Calculations on a free-standing slab model of the anatase (I41/amd) TiO₂ (100) surface containing 8 cation layers (2×1 cell, with 2 NH3 taken up on each face per 72 Å² cell) with LDA on r2SCAN+rVV10 geometries (remark: not checked against measurements; sensitive to the arrangement of H) yield a vacuum-level difference ΔE_vac between the two sides (absolute value) of 0.00 eV.

With rev-vdW-DF2, we obtain for AlH(CH₃)Cl(ads) → AlH(CH₃)(ads) + Cl(ads) on Al-terminated Al₃Ti(110) an aluminum-chlorine distance in the activated complex (bond being broken) of 3.07 angstrom, an imaginary frequency of the transition state (magnitude, rigid slab) of 68 cm⁻¹, a net QTAIM charge on the adsorbate in the transition state of -1.26 e and a zero-point vibrational energy correction to the forward reaction barrier of -0.01 eV.

With r²SCAN, we obtain for a Cl-for-O substitution complexed with a F interstitial in monoclinic ZrO₂ (charge +2, on the O site with 3 Zr at 2.05 to 2.16 Å, atom: Cl with 2 O at 1.78 to 2.05 Å and 5 Zr at 2.47 to 3.23 Å, part of the defect) a net Bader charge on Cl in the ground state of 0.08 e.

Calculations on a Ga atom (neighbours O at 1.80, 1.88 and 1.90 Å; H at 1.58 Å; nearest metal Zn at 3.23 Å; 1.58 Å from the defect) at an O vacancy holding one H (charge -1; as H on metal; the missing O was bonded to 2 Ga and 1 Zn; nearest metals Zn at 1.6 Å, Ga at 1.8 Å, Ga at 1.9 Å, Zn at 3.2 Å and In at 3.3 Å) in non-crystalline InGaZnO₄ with r²SCAN (remark: not checked against measurements; a learned potential made the glass; it may ionize in a larger cell; metals trap two of the electrons, and in HSE06 such forms are almost never as stable as charge +1; without the cell's charged background, about 0.2 eV higher per unit of positive charge; with the core hole its sign may differ) yield an initial-state Ga 1s core-level shift (CLS) from the mean Ga binding energy in the defect-free film of 0.09 eV and a defect-induced initial-state shift in the Ga 1s binding energy of the same atom of -0.01 eV.

With r2SCAN-D4/SMD//B3LYP-D4, we obtain for the aqueous oxidation of the Ge-Si bond of GeH(SiH3)2-SiH3 (a cluster model of SiGe) by HO2⁻ (3 further explicit waters, etchant at 1 mol/L, multistep oxidation) (remark: this method missed its lab check; no saddle was found, so a constrained structure stands in for it) a Gibbs energy at 25 °C of the second transition state, where the germanium–silicon bond breaks, referenced to infinitely separated reactants of 20.7 kJ/mol.

Calculations on the reaction in which Br₂ in water oxidizes the gallium–phosphorus bond of the GaP model cluster Ga(OH)₂(H₂O)-PH₂ (3 further explicit waters, etchant at 1 mol/L, multistep oxidation) with ωB97M-V/C-PCM//B3LYP-D4 (remark: this method missed its lab check; the change with temperature is unreliable; rough, as its top isn't a saddle; the metal has fewer neighbors than in many solids, so may react far more easily than its film; the metal may hold too few waters; ωB97M-V's barriers on metals are below measured ones) yield a log10 k (Eyring, per bond, k in s⁻¹, 80 °C, 1 M etchant) of 11.1.

Calculations on a C atom (in C6H6N; bonded to H and 2 C; one of 5 alike) of the adsorbed product of the step OH* + aniline → NHPh* + H2O on hydroxylated bixbyite In2O3(111), with 3.4 bridging OH per nm² (coverage 0.56 per nm²) with r2SCAN ΔSCF on r2SCAN+rVV10 geometries (remark: the product may have lower forms) yield a C 1s core-electron binding energy (CEBE) from the adsorbate-free substrate's vacuum level on a scale anchored to one measured line of 288.54 eV.

With r2SCAN + harmonic transition-state theory, we obtain for interstitial H diffusion in HfN (#225) (no tunneling) (remark: not checked against measurements) a deuterium-to-hydrogen diffusivity ratio at 100 °C of 0.78, a deuterium-to-hydrogen diffusivity ratio at 400 °C of 0.80 and a deuterium-to-hydrogen diffusivity ratio at 800 °C of 0.76.

With rev-vdW-DF2, we obtain for Ru_2 supported on CH₃-passivated Si(111), every top-layer Si atom capped by a single CH₃ (lowest form found, unreacted with the surface) (remark: the same calculation in r2SCAN+rVV10 missed its lab check; may include a change of the surface itself; an atom lies within the surface; includes the cost of raising sunken adatoms to the surface; a much lower form may have been missed; rests on an intact structure that is metastable against reacting with the surface) an average adatom–adatom binding energy per atom of the cluster, isolated-adatom reference (positive = attractive) of -2.97 eV and an adatom detachment energy (one atom, final state an isolated adatom) of -5.94 eV.

Calculations on tetrakis(tert-butoxo)hafnium adsorbed on a full inhibitor layer of ethanol (bound by EtOH → C2H5O* + ½ H2; 6.7 per nm²) on bare W(110) slab (1.48 nm² cell) with r2SCAN+rVV10 (remark: not checked against measurements) yield a molecular ΔE_ads (negative for binding) of -0.79 eV.

Calculations on the gas-phase dissociative electron attachment e⁻ + 1,4-C6H4(NH2)2 → C6H6N⁻ (SMILES Nc1cc[c]cc1) + NH2 (parent molecule: 1,4-diaminobenzene) with ωB97M-V//ωB97X-D3(BJ) (remark: not checked against measurements) yield a thermodynamic threshold (T = 0 K) of 3.43 eV.

With RPBE on r2SCAN geometries, we obtain for the intrinsic stacking fault on (111) in Ru (Fm-3m) (under 2% tensile biaxial strain in the plane) (remark: not checked against measurements) a planar fault energy of -653 mJ/m².

Calculations on an Os-for-Si substitution in 4H-SiC (on the quasi-cubic site of Si, net spin 1 μB at charge +1 and 0 μB at charge 0, in a metastable form at charge 0) with DD-r2SCAN (remark: such values missed their lab check) yield a vertical emission energy for radiative electron capture at charge state +1 of 1.99 eV, an E_opt (vertical), electron photoionization to the conduction band from charge 0 of 2.48 eV, a photon energy of vertical emission on hole capture at charge 0, if radiative of 1.02 eV and a vertical excitation energy from the VBM to the defect level, initial charge state +1 of 1.51 eV.

Calculations on N solute at the Σ9(114)[1-10] STGB in bcc Mo (most stable site, one solute atom per 0.84 nm²) with r²SCAN yield a r_min(N–Mo) measured from the solute of 2.16 angstrom, a Bader charge of the N solute of -1.51 e and a site volume of the N solute from Voronoi tessellation of 9.9 Å3.

With HSE06, we obtain for polar orthorhombic (Pca21) Hf0.5Zr0.5O2 with Si on 6.25% of the cation sites (stress-free, one quasi-random Hf15Zr15Si2O64 cell) (remark: not checked against measurements; the polar phase is strongly distorted) a calculated E_gap (counting any defect levels) of 5.70 eV.

With r²SCAN, we obtain for an O atom (bonded to 2 Ga and 1 Zn; to 1 In, 1 Ga and 1 Zn without the defect; 3.64 Å from the defect) at an O vacancy (charge 0; the missing O was bonded to 1 In and 3 Ga; nearest metals In at 1.8 Å, Ga at 2.0 Å, Ga at 2.3 Å, Ga at 2.3 Å and Zn at 3.5 Å) in amorphous In-Ga-Zn-O (In:Ga:Zn = 2:3:1) (remark: such values missed their lab check; a learned potential made the glass) a ¹⁷O quadrupole coupling constant (C_Q) of 5.02 MHz and a ηQ of 0.89.